Relaxed structures from a DFT study of Mg at the coincidence interface of Mo(110) with N-terminated TiN(111)

They can include metastable forms and reference structures, such as a clean host or a free molecule. Learned potentials proposed many of the starting structures, and made any amorphous part.

A periodic cell (MgMo82N52Ti39), relaxed in r2SCAN with the first 40 atoms held:
174
Lattice="7.2762 2.5725 0 -1.819 12.8626 0 -0.2757 -3.5504 21.373" pbc="T T T"
Ti 0.015 -1.74 17.378
Ti 2.944 -1.738 17.407
Ti 1.447 0.794 17.412
Ti 4.363 0.821 17.388
Ti 2.827 3.326 17.446
Ti 5.783 3.336 17.439
Ti 4.052 11.103 17.44
Ti -0.108 3.313 17.484
Ti 4.223 5.902 17.507
Ti -0.28 8.522 17.497
Ti 1.272 5.947 17.57
Ti 2.655 8.497 17.606
Ti 5.615 8.504 17.551
N -0.018 -0.075 18.58
N 2.939 -0.001 18.638
N 1.364 2.379 18.619
N 4.292 2.438 18.578
N 1.493 -2.5 18.743
N 5.896 0.07 18.739
N 2.763 4.922 18.721
N 5.657 4.893 18.734
N -0.099 4.889 18.769
N 4.308 7.502 18.804
N 2.532 10.395 18.79
N 5.403 10.395 18.83
N 1.118 7.726 18.938
Mo 1.327 3.854 20.045
Mo 0.167 -1.526 20.117
Mo 2.932 -1.48 20.129
Mo 4.039 3.883 20.07
Mo 5.771 6.43 20.092
Mo 2.882 6.502 20.074
Mo -0.609 1.146 20.228
Mo 2.06 1.147 20.243
Mo 4.737 1.131 20.185
Mo -0.511 8.806 20.2
Mo 3.935 11.397 20.162
Mo 0.17 6.25 20.304
Mo 4.79 8.903 20.287
Mo 2.164 9.014 20.381
Mo 1.478 3.442 1.008
Mo 4.19 3.445 1.033
Mo 6.915 3.441 1.048
Mo 6.009 6.036 0.967
Mo 0.543 6.057 1.001
Mo 3.263 6.058 0.969
Mo 2.381 8.621 1.019
Mo 5.092 8.641 1.015
Mo 2.352 0.889 1.079
Mo -0.366 8.594 1.1
Mo -1.275 11.185 1.118
Mo 1.458 11.167 1.128
Mo 4.189 11.161 1.108
Mo 3.28 13.772 1.148
Mo 2.375 4.755 3.25
Mo 0.53 2.185 3.274
Mo 3.257 2.18 3.297
Mo 5.993 2.186 3.296
Mo -0.341 4.753 3.251
Mo 5.085 4.755 3.265
Mo 1.489 7.319 3.283
Mo 4.216 7.32 3.257
Mo 0.561 9.883 3.323
Mo 3.296 9.884 3.304
Mo 6.03 9.879 3.288
Mo -0.373 12.463 3.309
Mo 2.359 12.462 3.328
Mo 5.101 12.457 3.339
Mo 2.363 0.89 5.513
Mo 1.47 3.473 5.487
Mo 4.198 3.473 5.479
Mo 6.922 3.464 5.493
Mo 0.576 6.034 5.496
Mo 3.302 6.04 5.501
Mo 6.028 6.04 5.497
Mo -0.341 8.603 5.537
Mo 2.396 8.591 5.503
Mo 5.121 8.609 5.498
Mo -1.278 11.171 5.512
Mo 1.455 11.161 5.516
Mo 4.198 11.159 5.522
Mo 3.272 13.731 5.526
Mo 1.409 -0.448 7.737
Mo 0.593 2.2 7.743
Mo 3.273 2.181 7.711
Mo 5.983 2.153 7.694
Mo -0.27 4.796 7.712
Mo 2.458 4.796 7.714
Mo 5.178 4.796 7.728
Mo 4.277 7.343 7.728
Mo 0.535 9.828 7.737
Mo 2.315 12.423 7.741
Mo -1.221 7.3 7.759
Mo 1.54 7.328 7.752
Mo 3.296 9.87 7.761
Mo 5.051 12.42 7.776
Mo 4.601 0.815 10.02
Mo -0.244 8.436 10.039
Mo 2.671 8.439 10.042
Mo 5.57 8.444 10.049
Mo 4.208 11.039 10.029
Mo -1.648 11.069 10.041
Mg 1.271 11.082 10.035
Mo 1.566 0.774 10.098
Mo -0.168 3.32 10.058
Mo 2.807 3.313 10.068
Mo 5.807 3.287 10.06
Mo 1.196 5.867 10.051
Mo 4.146 5.887 10.063
N 3.037 -0.053 11.315
N 0.037 -0.029 11.29
N 1.337 2.549 11.322
N 4.321 2.556 11.319
N 2.706 5.083 11.348
N 5.665 5.092 11.331
N 1.219 7.596 11.342
N -0.234 10.188 11.346
N 2.685 10.196 11.344
N 4.132 12.775 11.307
N -0.226 5.061 11.358
N 4.141 7.609 11.355
N 5.606 10.16 11.356
Ti 1.499 -0.931 12.507
Ti 2.878 1.661 12.5
Ti 5.831 1.666 12.522
Ti -1.721 9.347 12.543
Ti 1.209 9.366 12.54
Ti 2.603 11.935 12.525
Ti -0.08 1.684 12.565
Ti 1.307 4.232 12.597
Ti 4.248 4.249 12.584
Ti -0.21 6.775 12.629
Ti 2.715 6.783 12.621
Ti 5.643 6.794 12.613
Ti 4.125 9.355 12.559
N 0.05 -1.797 13.73
N 1.448 0.785 13.717
N 4.386 0.79 13.724
N 5.766 3.36 13.739
N -0.131 3.365 13.79
N 2.816 3.37 13.768
N 1.266 5.935 13.817
N 4.2 5.939 13.808
N -0.25 8.49 13.792
N 2.68 8.493 13.803
N 5.613 8.496 13.825
N 4.093 11.046 13.778
N 1.167 11.062 13.757
Ti -0.001 -0.079 14.976
Ti 2.942 -0.082 14.984
Ti 5.871 -0.097 14.996
Ti 1.373 2.484 14.986
Ti 4.327 2.493 14.979
Ti 2.754 5.067 15.041
Ti 5.7 5.055 15.005
Ti -0.293 10.196 15.021
Ti -0.17 5.047 15.076
Ti 1.231 7.63 15.098
Ti 4.165 7.63 15.089
Ti 2.65 10.19 15.055
Ti 5.582 10.195 15.077
N 1.479 -0.925 16.182
N 4.414 -0.926 16.213
N -0.07 1.632 16.21
N 2.876 1.64 16.182
N 5.816 1.646 16.174
N 4.264 4.203 16.239
N -1.745 9.355 16.247
N 1.32 4.206 16.288
N -0.212 6.771 16.34
N 2.72 6.778 16.346
N 5.66 6.771 16.309
N 1.197 9.348 16.301
N 4.119 9.341 16.337

A periodic cell (MgMo82N52Ti39), relaxed in r2SCAN with the first 40 atoms held:
174
Lattice="7.2762 2.5725 0 -1.819 12.8626 0 -0.2757 -3.5504 21.373" pbc="T T T"
Ti 0.015 -1.74 17.378
Ti 2.944 -1.738 17.407
Ti 1.447 0.794 17.412
Ti 4.363 0.821 17.388
Ti 2.827 3.326 17.446
Ti 5.783 3.336 17.439
Ti 4.052 11.103 17.44
Ti -0.108 3.313 17.484
Ti 4.223 5.902 17.507
Ti -0.28 8.522 17.497
Ti 1.272 5.947 17.57
Ti 2.655 8.497 17.606
Ti 5.615 8.504 17.551
N -0.018 -0.075 18.58
N 2.939 -0.001 18.638
N 1.364 2.379 18.619
N 4.292 2.438 18.578
N 1.493 -2.5 18.743
N 5.896 0.07 18.739
N 2.763 4.922 18.721
N 5.657 4.893 18.734
N -0.099 4.889 18.769
N 4.308 7.502 18.804
N 2.532 10.395 18.79
N 5.403 10.395 18.83
N 1.118 7.726 18.938
Mo 1.327 3.854 20.045
Mo 0.167 -1.526 20.117
Mo 2.932 -1.48 20.129
Mo 4.039 3.883 20.07
Mo 5.771 6.43 20.092
Mo 2.882 6.502 20.074
Mo -0.609 1.146 20.228
Mo 2.06 1.147 20.243
Mo 4.737 1.131 20.185
Mo -0.511 8.806 20.2
Mo 3.935 11.397 20.162
Mo 0.17 6.25 20.304
Mo 4.79 8.903 20.287
Mo 2.164 9.014 20.381
Mo 1.477 3.442 1.007
Mo 4.191 3.444 1.033
Mo 6.916 3.441 1.047
Mo 6.009 6.036 0.966
Mo 0.541 6.059 1.004
Mo 3.263 6.058 0.967
Mo 2.38 8.621 1.018
Mo 5.091 8.639 1.015
Mo 2.35 0.888 1.077
Mo -0.367 8.594 1.101
Mo -1.275 11.185 1.118
Mo 1.459 11.165 1.128
Mo 4.19 11.159 1.108
Mo 3.28 13.77 1.148
Mo 2.375 4.755 3.248
Mo 0.529 2.184 3.274
Mo 3.252 2.183 3.29
Mo 5.992 2.183 3.299
Mo -0.344 4.753 3.254
Mo 5.087 4.754 3.263
Mo 1.491 7.316 3.277
Mo 4.214 7.319 3.254
Mo 0.56 9.88 3.326
Mo 3.296 9.882 3.313
Mo 6.031 9.883 3.297
Mo -0.371 12.46 3.31
Mo 2.36 12.464 3.319
Mo 5.098 12.457 3.335
Mo 2.365 0.885 5.507
Mo 1.471 3.473 5.483
Mo 4.196 3.474 5.476
Mo 6.92 3.463 5.494
Mo 0.581 6.028 5.492
Mo 3.303 6.043 5.498
Mo 6.029 6.04 5.498
Mo -0.352 8.594 5.52
Mo 2.393 8.592 5.509
Mo 5.127 8.609 5.512
Mo -1.282 11.161 5.518
Mo 1.449 11.152 5.534
Mo 4.187 11.169 5.525
Mo 3.268 13.734 5.509
Mo 1.394 -0.438 7.732
Mo 0.592 2.2 7.732
Mo 3.276 2.177 7.703
Mo 5.964 2.151 7.702
Mo -0.269 4.783 7.717
Mo 2.46 4.797 7.712
Mo 5.17 4.786 7.728
Mo -1.219 7.292 7.737
Mo 1.521 7.335 7.743
Mo 4.262 7.341 7.725
Mo 2.313 12.426 7.741
Mo 0.549 9.863 7.755
Mo 3.299 9.861 7.775
Mo 5.052 12.417 7.774
Mo 4.549 0.769 10.04
Mo 2.692 8.45 10.05
Mo 5.535 8.421 10.042
Mo 1.335 11.088 10.011
Mo 4.149 11.054 10.037
Mo 1.564 0.759 10.069
Mo -0.177 3.31 10.061
Mo 2.807 3.311 10.061
Mo 5.832 3.304 10.063
Mo 1.232 5.844 10.058
Mo 4.167 5.885 10.064
Mg -0.221 8.475 10.062
Mo -1.62 11.091 10.053
N 0.05 -0.023 11.3
N 3.03 -0.047 11.299
N 1.346 2.539 11.319
N 4.338 2.542 11.297
N -0.228 5.053 11.341
N 2.732 5.067 11.348
N 5.668 5.091 11.341
N -0.203 10.217 11.344
N 2.687 10.178 11.336
N 4.143 12.789 11.303
N 1.228 7.605 11.37
N 4.143 7.603 11.369
N 5.588 10.177 11.366
Ti 1.508 -0.926 12.497
Ti 2.886 1.681 12.541
Ti 5.841 1.665 12.525
Ti 2.629 11.93 12.543
Ti -0.07 1.686 12.568
Ti 1.304 4.233 12.593
Ti 4.25 4.25 12.578
Ti -0.215 6.796 12.565
Ti 2.702 6.795 12.584
Ti 5.647 6.792 12.619
Ti -1.718 9.338 12.555
Ti 1.189 9.346 12.57
Ti 4.141 9.348 12.584
N 0.062 -1.79 13.729
N 1.449 0.797 13.732
N 4.393 0.787 13.723
N 5.77 3.359 13.738
N -0.127 3.368 13.791
N 2.817 3.366 13.761
N 1.267 5.936 13.806
N 4.209 5.933 13.813
N -0.245 8.484 13.801
N 2.673 8.479 13.815
N 5.605 8.502 13.812
N 1.171 11.069 13.754
N 4.101 11.052 13.774
Ti 0.003 -0.073 14.977
Ti 2.944 -0.084 14.983
Ti 5.875 -0.092 14.997
Ti 1.375 2.493 14.991
Ti 4.329 2.496 14.982
Ti 5.714 5.049 15.014
Ti 2.764 5.05 15.034
Ti -0.286 10.205 15.024
Ti 2.65 10.19 15.047
Ti -0.179 5.053 15.065
Ti 1.235 7.624 15.105
Ti 4.157 7.625 15.094
Ti 5.584 10.199 15.074
N 1.481 -0.924 16.184
N 4.415 -0.925 16.213
N -0.064 1.632 16.214
N 2.878 1.642 16.183
N 5.819 1.646 16.176
N 4.268 4.204 16.241
N -1.743 9.357 16.247
N 1.316 4.211 16.287
N -0.215 6.77 16.34
N 2.718 6.771 16.342
N 5.659 6.771 16.307
N 1.2 9.348 16.3
N 4.121 9.34 16.335

A periodic cell (MgMo82N52Ti39), relaxed in r2SCAN with the first 40 atoms held:
174
Lattice="7.2762 2.5725 0 -1.819 12.8626 0 -0.2757 -3.5504 21.373" pbc="T T T"
Ti 0.015 -1.74 17.378
Ti 2.944 -1.738 17.407
Ti 1.447 0.794 17.412
Ti 4.363 0.821 17.388
Ti 2.827 3.326 17.446
Ti 5.783 3.336 17.439
Ti 4.052 11.103 17.44
Ti -0.108 3.313 17.484
Ti 4.223 5.902 17.507
Ti -0.28 8.522 17.497
Ti 1.272 5.947 17.57
Ti 2.655 8.497 17.606
Ti 5.615 8.504 17.551
N -0.018 -0.075 18.58
N 2.939 -0.001 18.638
N 1.364 2.379 18.619
N 4.292 2.438 18.578
N 1.493 -2.5 18.743
N 5.896 0.07 18.739
N 2.763 4.922 18.721
N 5.657 4.893 18.734
N -0.099 4.889 18.769
N 4.308 7.502 18.804
N 2.532 10.395 18.79
N 5.403 10.395 18.83
N 1.118 7.726 18.938
Mo 1.327 3.854 20.045
Mo 0.167 -1.526 20.117
Mo 2.932 -1.48 20.129
Mo 4.039 3.883 20.07
Mo 5.771 6.43 20.092
Mo 2.882 6.502 20.074
Mo -0.609 1.146 20.228
Mo 2.06 1.147 20.243
Mo 4.737 1.131 20.185
Mo -0.511 8.806 20.2
Mo 3.935 11.397 20.162
Mo 0.17 6.25 20.304
Mo 4.79 8.903 20.287
Mo 2.164 9.014 20.381
Mo 1.457 3.438 1.006
Mo 4.172 3.444 1.042
Mo 6.895 3.444 1.049
Mo 5.989 6.037 0.967
Mo 0.521 6.057 1.009
Mo 3.244 6.058 0.964
Mo 2.361 8.619 1.019
Mo 5.071 8.64 1.009
Mo 2.333 0.887 1.077
Mo -0.386 8.592 1.1
Mo -1.298 11.188 1.121
Mo 1.437 11.164 1.124
Mo 4.166 11.162 1.111
Mo 3.256 13.771 1.142
Mo -0.389 4.746 3.246
Mo 0.487 2.178 3.264
Mo 3.215 2.177 3.29
Mo 5.953 2.178 3.303
Mo 2.328 4.748 3.252
Mo 5.039 4.754 3.26
Mo 1.45 7.309 3.278
Mo 4.175 7.31 3.263
Mo 0.519 9.877 3.32
Mo 3.258 9.877 3.3
Mo 5.989 9.876 3.294
Mo -0.409 12.457 3.304
Mo 2.314 12.465 3.331
Mo 5.06 12.452 3.332
Mo 2.277 0.89 5.536
Mo 6.834 3.436 5.465
Mo 1.421 3.48 5.468
Mo 4.135 3.466 5.477
Mo 0.514 6.029 5.5
Mo 3.239 6.034 5.492
Mo 5.99 6.022 5.513
Mo -0.403 8.586 5.519
Mo 2.33 8.595 5.507
Mo 5.056 8.596 5.493
Mo 1.411 11.148 5.509
Mo -1.333 11.151 5.512
Mo 4.134 11.158 5.521
Mo 3.22 13.722 5.508
Mo 1.373 -0.506 7.712
Mo 5.889 2.143 7.709
Mo 3.266 2.153 7.699
Mo -0.381 4.807 7.733
Mo 2.352 4.755 7.726
Mo 4.977 4.772 7.741
Mo 1.462 7.327 7.743
Mo 4.188 7.347 7.717
Mg 0.49 2.126 7.752
Mo -1.284 7.316 7.751
Mo 0.478 9.851 7.77
Mo 3.242 9.864 7.763
Mo 2.247 12.413 7.754
Mo 4.994 12.41 7.768
Mo 1.651 0.79 10.04
Mo 4.573 0.763 10.048
Mo -0.209 8.448 10.046
Mo 2.678 8.44 10.042
Mo 1.306 11.046 10.031
Mo 4.183 11.03 10.031
Mo -1.601 11.056 10.018
Mo 2.882 3.284 10.064
Mo 5.898 3.313 10.063
Mo -0.129 3.404 10.095
Mo 1.263 5.87 10.082
Mo 4.21 5.882 10.068
Mo 5.57 8.446 10.059
N 3.048 -0.07 11.293
N 0.11 -0.042 11.275
N 1.395 2.541 11.32
N 4.399 2.542 11.292
N 2.762 5.079 11.346
N 5.707 5.095 11.324
N -0.194 10.194 11.313
N 2.711 10.171 11.333
N 5.61 10.175 11.346
N 4.18 12.774 11.302
N -0.203 5.088 11.362
N 1.235 7.609 11.359
N 4.144 7.623 11.357
Ti 1.533 -0.921 12.516
Ti -0.036 1.673 12.54
Ti 2.915 1.682 12.527
Ti 5.87 1.655 12.518
Ti 2.656 11.918 12.536
Ti 1.336 4.235 12.589
Ti 4.278 4.248 12.577
Ti -0.194 6.77 12.632
Ti 2.733 6.787 12.615
Ti 5.669 6.778 12.599
Ti -1.691 9.337 12.573
Ti 1.232 9.341 12.595
Ti 4.159 9.34 12.609
N 0.076 -1.794 13.732
N 1.47 0.787 13.718
N 4.41 0.786 13.716
N 5.797 3.36 13.729
N -0.107 3.363 13.781
N 2.841 3.361 13.756
N 1.284 5.928 13.817
N 4.222 5.937 13.805
N -0.226 8.483 13.801
N 2.696 8.487 13.819
N 5.624 8.492 13.821
N 1.19 11.064 13.754
N 4.119 11.056 13.779
Ti 0.015 -0.077 14.974
Ti 2.957 -0.086 14.982
Ti 5.883 -0.088 14.997
Ti 1.392 2.48 14.982
Ti 4.35 2.497 14.982
Ti 2.775 5.052 15.034
Ti 5.723 5.051 15.005
Ti -0.279 10.2 15.021
Ti -0.165 5.051 15.071
Ti 1.244 7.627 15.1
Ti 4.174 7.631 15.095
Ti 2.659 10.196 15.053
Ti 5.593 10.205 15.076
N 1.489 -0.923 16.185
N 4.423 -0.925 16.215
N -0.058 1.632 16.208
N 2.887 1.64 16.18
N 5.828 1.646 16.175
N 4.274 4.203 16.239
N 1.323 4.205 16.282
N -0.207 6.771 16.341
N 2.725 6.772 16.343
N 5.665 6.769 16.307
N 1.206 9.349 16.302
N 4.127 9.342 16.337
N -1.737 9.359 16.251

A slab (MgMo83N52Ti39), relaxed in r2SCAN with the first 40 atoms held:
175
Lattice="7.2762 2.5725 0 -1.819 12.8626 0 0 0 32.88" pbc="T T F"
Ti 1.447 0.794 12.41
Ti 2.827 3.326 12.444
Ti 5.783 3.336 12.438
Ti 1.125 11.125 12.406
Ti 4.052 11.103 12.439
Ti 2.544 13.684 12.387
Ti 5.472 13.695 12.376
Ti -0.108 3.313 12.483
Ti 4.223 5.902 12.506
Ti -0.28 8.522 12.495
Ti 5.615 8.504 12.55
Ti 1.272 5.947 12.568
Ti 2.655 8.497 12.605
N 1.364 2.379 13.618
N 4.292 2.438 13.577
N 1.12 12.862 13.637
N 5.439 15.36 13.578
N 2.763 4.922 13.72
N 5.657 4.893 13.733
N -0.326 10.363 13.742
N 4.077 12.933 13.737
N -0.099 4.889 13.768
N 4.308 7.502 13.803
N 2.532 10.395 13.789
N 5.403 10.395 13.829
N 1.118 7.726 13.937
Mo 1.327 3.854 15.044
Mo 4.039 3.883 15.068
Mo 5.771 6.43 15.09
Mo 2.882 6.502 15.072
Mo 1.113 11.383 15.127
Mo 5.624 13.909 15.115
Mo 2.06 1.147 15.241
Mo 6.667 3.719 15.226
Mo -0.511 8.806 15.199
Mo 3.935 11.397 15.161
Mo 2.918 13.994 15.183
Mo 0.17 6.25 15.302
Mo 4.79 8.903 15.285
Mo 2.164 9.014 15.379
Mg 5.618 8.501 5.326
N 1.358 2.532 6.511
N 4.306 2.51 6.504
N -0.228 5.118 6.532
N 2.756 5.103 6.544
N 4.219 7.67 6.546
N 5.586 10.132 6.537
N -0.301 10.177 6.525
N 1.095 12.776 6.502
N 4.045 12.758 6.508
N 5.429 15.36 6.498
N 5.698 5.114 6.561
N 1.232 7.622 6.605
N 2.66 10.178 6.578
Ti -0.097 1.618 7.31
Ti 2.834 1.623 7.289
Ti 1.3 4.21 7.326
Ti 4.231 4.191 7.33
Ti -0.384 11.91 7.296
Ti 2.554 11.924 7.323
Ti 5.5 11.912 7.321
Ti 3.956 14.482 7.291
Ti 2.721 6.78 7.387
Ti 1.16 9.357 7.385
Ti 5.649 6.729 7.493
Ti -0.18 6.805 7.53
Ti 4.065 9.375 7.506
N 1.426 0.798 8.785
N 2.814 3.385 8.819
N 5.763 3.371 8.804
N 1.158 11.051 8.83
N 2.553 13.641 8.784
N 5.497 13.624 8.796
N -0.12 3.385 8.854
N 1.288 5.939 8.886
N 4.216 5.949 8.881
N -0.243 8.483 8.877
N 2.705 8.492 8.905
N 5.631 8.5 8.942
N 4.103 11.046 8.856
Ti 1.368 2.474 9.96
Ti 4.317 2.481 9.959
Ti 5.707 5.039 10.011
Ti 2.764 5.065 10.022
Ti -0.307 10.202 9.998
Ti 1.102 12.774 9.963
Ti 4.032 12.771 9.975
Ti 5.437 15.34 9.956
Ti -0.161 5.073 10.096
Ti 1.263 7.643 10.129
Ti 4.183 7.649 10.123
Ti 2.635 10.205 10.053
Ti 5.594 10.204 10.094
N -0.064 1.63 11.197
N 2.872 1.64 11.171
N 4.269 4.2 11.227
N -0.346 11.935 11.175
N 2.587 11.94 11.209
N 5.526 11.94 11.248
N 3.991 14.505 11.167
N 1.331 4.202 11.275
N -0.207 6.782 11.345
N 2.731 6.772 11.344
N 5.673 6.768 11.309
N 1.191 9.363 11.302
N 4.117 9.356 11.342
Mo 2.981 2.506 17.338
Mo 5.729 2.488 17.34
Mo 0.258 2.511 17.375
Mo 2.099 5.074 17.388
Mo 4.807 5.091 17.383
Mo -0.623 12.755 17.374
Mo 2.094 12.762 17.407
Mo 4.815 12.761 17.417
Mo -0.646 5.048 17.469
Mo 1.176 7.622 17.494
Mo 3.908 7.618 17.484
Mo 0.255 10.207 17.453
Mo 3 10.228 17.519
Mo 5.719 10.215 17.492
Mo 2.083 1.206 19.626
Mo 1.201 3.771 19.638
Mo 3.923 3.774 19.626
Mo 6.642 3.776 19.619
Mo 2.977 14.069 19.646
Mo 0.275 6.337 19.682
Mo 3.008 6.34 19.664
Mo 5.74 6.335 19.656
Mo -0.659 8.915 19.678
Mo 2.079 8.92 19.695
Mo 4.817 8.91 19.697
Mo -1.579 11.501 19.652
Mo 1.145 11.498 19.662
Mo 3.882 11.501 19.679
Mo 0.26 2.483 21.862
Mo 2.983 2.488 21.877
Mo 5.709 2.482 21.882
Mo 2.092 5.046 21.887
Mo -0.637 5.054 21.89
Mo 4.813 5.055 21.866
Mo 1.181 7.628 21.895
Mo 3.909 7.628 21.897
Mo 0.267 10.218 21.883
Mo 2.995 10.208 21.888
Mo 5.723 10.216 21.902
Mo -0.653 12.787 21.865
Mo 2.085 12.804 21.882
Mo 4.815 12.79 21.886
Mo 2.105 1.186 24.103
Mo 1.192 3.777 24.11
Mo 3.938 3.762 24.127
Mo 6.64 3.79 24.051
Mo 0.269 6.345 24.139
Mo 3.003 6.345 24.14
Mo 5.745 6.345 24.149
Mo -0.661 8.916 24.116
Mo 4.808 8.915 24.144
Mo -1.578 11.524 24.121
Mo 1.159 11.485 24.062
Mo 3.865 11.51 24.134
Mo 2.992 14.068 24.147
Mo 2.066 8.92 24.156
Mo 0.356 2.433 26.23
Mo 3.065 2.571 26.188
Mo 2.113 5.063 26.235
Mo 4.877 5.051 26.211
Mo 2.928 10.216 26.215
Mo 5.694 10.2 26.236
Mo 0.167 10.253 26.236
Mo 4.741 12.682 26.201
Mo -0.633 5.048 26.26
Mo 1.17 7.641 26.258
Mo 3.908 7.63 26.258
Mo 0.593 12.754 26.402
Mo 5.359 15.376 26.406

A slab (MgMo83N52Ti39), relaxed in r2SCAN with the first 40 atoms held:
175
Lattice="7.2762 2.5725 0 -1.819 12.8626 0 0 0 32.88" pbc="T T F"
Ti 1.447 0.794 12.41
Ti 2.827 3.326 12.444
Ti 5.783 3.336 12.438
Ti 1.125 11.125 12.406
Ti 4.052 11.103 12.439
Ti 2.544 13.684 12.387
Ti 5.472 13.695 12.376
Ti -0.108 3.313 12.483
Ti 4.223 5.902 12.506
Ti -0.28 8.522 12.495
Ti 5.615 8.504 12.55
Ti 1.272 5.947 12.568
Ti 2.655 8.497 12.605
N 1.364 2.379 13.618
N 4.292 2.438 13.577
N 1.12 12.862 13.637
N 5.439 15.36 13.578
N 2.763 4.922 13.72
N 5.657 4.893 13.733
N -0.326 10.363 13.742
N 4.077 12.933 13.737
N -0.099 4.889 13.768
N 4.308 7.502 13.803
N 2.532 10.395 13.789
N 5.403 10.395 13.829
N 1.118 7.726 13.937
Mo 1.327 3.854 15.044
Mo 4.039 3.883 15.068
Mo 5.771 6.43 15.09
Mo 2.882 6.502 15.072
Mo 1.113 11.383 15.127
Mo 5.624 13.909 15.115
Mo 2.06 1.147 15.241
Mo 6.667 3.719 15.226
Mo -0.511 8.806 15.199
Mo 3.935 11.397 15.161
Mo 2.918 13.994 15.183
Mo 0.17 6.25 15.302
Mo 4.79 8.903 15.285
Mo 2.164 9.014 15.379
Mg 4.119 9.327 5.272
N 1.37 2.516 6.516
N 4.313 2.503 6.504
N 2.763 5.101 6.546
N 5.701 5.102 6.527
N 2.715 10.139 6.537
N -0.291 10.172 6.518
N 5.511 10.152 6.542
N 4.043 12.748 6.502
N 1.109 12.76 6.496
N 5.434 15.351 6.498
N -0.183 5.089 6.56
N 1.232 7.632 6.561
N 4.161 7.724 6.56
Ti -0.099 1.624 7.295
Ti 2.841 1.616 7.287
Ti 1.306 4.201 7.343
Ti 4.24 4.2 7.316
Ti -0.378 11.905 7.294
Ti 2.564 11.902 7.305
Ti 5.503 11.908 7.326
Ti 3.957 14.481 7.29
Ti -0.232 6.773 7.385
Ti 2.702 6.775 7.379
Ti 5.643 6.777 7.36
Ti 1.168 9.337 7.358
Ti 4.119 9.335 7.777
N 1.434 0.791 8.786
N 2.819 3.379 8.824
N 5.766 3.37 8.799
N 1.169 11.046 8.823
N 2.557 13.636 8.786
N 5.502 13.626 8.799
N -0.123 3.375 8.852
N 1.29 5.94 8.889
N 4.217 5.947 8.877
N -0.244 8.485 8.872
N 2.684 8.486 8.923
N 5.63 8.501 8.912
N 4.098 11.057 8.879
Ti 1.369 2.47 9.959
Ti 4.319 2.478 9.959
Ti 5.706 5.048 9.977
Ti 2.759 5.054 10.006
Ti -0.305 10.207 9.987
Ti 1.103 12.775 9.958
Ti 4.035 12.766 9.978
Ti 5.439 15.344 9.954
Ti -0.175 5.073 10.068
Ti 1.259 7.64 10.103
Ti 2.616 10.215 10.091
Ti 5.62 10.219 10.118
Ti 4.18 7.617 10.152
N -0.068 1.631 11.192
N 2.873 1.64 11.17
N 4.27 4.202 11.221
N -0.346 11.935 11.173
N 2.586 11.947 11.217
N 3.993 14.509 11.169
N 1.33 4.2 11.269
N -0.204 6.775 11.346
N 2.723 6.766 11.346
N 5.679 6.763 11.307
N 1.185 9.357 11.307
N 5.529 11.945 11.252
N 4.121 9.353 11.35
Mo 2.984 2.508 17.338
Mo 5.731 2.491 17.34
Mo 0.261 2.513 17.375
Mo 2.102 5.076 17.388
Mo 4.81 5.093 17.384
Mo -0.621 12.758 17.374
Mo 2.097 12.765 17.406
Mo 4.818 12.764 17.417
Mo -0.643 5.05 17.469
Mo 1.179 7.625 17.495
Mo 3.911 7.62 17.484
Mo 0.257 10.209 17.453
Mo 3.003 10.231 17.519
Mo 5.721 10.217 17.493
Mo 2.088 1.211 19.626
Mo 1.206 3.776 19.638
Mo 3.928 3.779 19.626
Mo 6.647 3.782 19.619
Mo 2.982 14.075 19.646
Mo 0.28 6.342 19.682
Mo 3.013 6.345 19.665
Mo 5.745 6.341 19.656
Mo -0.654 8.921 19.678
Mo 2.083 8.925 19.695
Mo 4.822 8.916 19.697
Mo -1.574 11.506 19.652
Mo 1.15 11.504 19.662
Mo 3.887 11.507 19.678
Mo 0.267 2.49 21.862
Mo 2.989 2.495 21.877
Mo 5.715 2.489 21.883
Mo -0.631 5.061 21.89
Mo 2.099 5.053 21.887
Mo 4.82 5.062 21.866
Mo 1.187 7.635 21.896
Mo 3.916 7.634 21.898
Mo 0.273 10.225 21.883
Mo 3.001 10.215 21.888
Mo 5.73 10.223 21.902
Mo -0.646 12.794 21.865
Mo 2.092 12.81 21.882
Mo 4.821 12.797 21.886
Mo 2.112 1.194 24.103
Mo 1.2 3.785 24.11
Mo 3.945 3.77 24.127
Mo 6.648 3.797 24.051
Mo 0.276 6.353 24.139
Mo 3.011 6.353 24.14
Mo 5.752 6.353 24.15
Mo -0.654 8.924 24.116
Mo 4.815 8.923 24.144
Mo -1.571 11.532 24.121
Mo 1.166 11.493 24.061
Mo 3.873 11.518 24.134
Mo 3 14.076 24.146
Mo 2.073 8.928 24.156
Mo 0.364 2.442 26.231
Mo 3.073 2.579 26.188
Mo 2.121 5.072 26.235
Mo 4.884 5.059 26.212
Mo 2.935 10.224 26.215
Mo 5.702 10.209 26.236
Mo 0.174 10.262 26.236
Mo 4.748 12.691 26.201
Mo -0.624 5.057 26.26
Mo 1.178 7.65 26.259
Mo 3.916 7.639 26.258
Mo 0.602 12.762 26.401
Mo 5.367 15.385 26.407
